DFT results

Calculations on Pb4ZnSnHg2Te8 in C2/m with HSE06 (remark: doubtful: it includes the strain energy of another functional's geometry) yield an enthalpy of mixing ΔH_mix from the P2/m end members Pb2SnHgTe4 and Pb2ZnHgTe4 of 3.532 meV/atom.